We ran DFT-PBEsol on Fe7Ni2 (P-3m1) (+2.4% biaxial strain in the (0001) plane) and found that its strain energy Es is 16.08 meV per atom and its ⟨σ∥⟩ (tension positive) is 9.623 GPa. We ran DFT-HSE06 on UReB3 (P6_3/mmc) (+2.4% uniaxial strain along [11-20]) and found that its strain energy Es is 10.95 meV per atom and its uniaxial stress (tension positive) is 12.72 GPa. When CsRbK2Pt2Te4 (C2) (+1% biaxial strain in the (010) plane, other dimensions held) is calculated with DFT-PBEsol, the strain energy Es is 1.520 meV per atom and the ⟨σ∥⟩ (tension positive) is 0.705 GPa. When Sn9Ge3Si8 (C2) (+2% uniaxial strain along [001], other dimensions held) is calculated with DFT-r2SCAN, the strain energy Es is 3.279 meV per atom and the uniaxial stress (tension positive) is 2.018 GPa. When CrPt7 (I4/mmm) (-3% uniaxial strain along [001]) is calculated with DFT-r2SCAN (remark: doubtful), the strain energy Es is 7.713 meV per atom. When TaMnCoAl (F-43m) (+1.6% biaxial strain in the (110) plane) is calculated with DFT-r2SCAN, the strain energy Es is 9.229 meV per atom and the ⟨σ∥⟩ (tension positive) is 6.984 GPa. We ran EAM (force field) on Fe10CoPd (C2/m) (-1% uniaxial strain along [010]) and found that its strain energy Es is 0.422 meV per atom and its uniaxial stress (tension positive) is -1.123 GPa. We ran DFT-PBEsol on Y6ScInN8 (P2/m) (-1.5% biaxial strain in the (100) plane, other dimensions held) and found that its strain energy Es is 8.859 meV per atom and its ⟨σ∥⟩ (tension positive) is -6.971 GPa. When Mn2AlB2 MAB phase (+2.4% biaxial strain in the (100) plane) is calculated with SevenNet-0 (machine-learned potential), the strain energy Es is 5.449 meV per atom and the ⟨σ∥⟩ (tension positive) is 3.691 GPa. When Y2Cr2C3 (C2/m) (+2% biaxial strain in the (001) plane, other dimensions held) is calculated with PET-OMat-S (machine-learned potential), the strain energy Es is 10.79 meV per atom and the ⟨σ∥⟩ (tension positive) is 6.104 GPa. We ran PET-MAD-S 1.6 (machine-learned potential) on Cs2LiRhF6 (P-3m1) (-2% uniaxial strain along [11-20]) and found that its strain energy Es is 0.863 meV per atom and its uniaxial stress (tension positive) is -0.824 GPa. We ran DFT-PBEsol on B1 RbF (+2% uniaxial strain along [001], other dimensions held) and found that its strain energy Es is 1.082 meV per atom and its uniaxial stress (tension positive) is 1.060 GPa.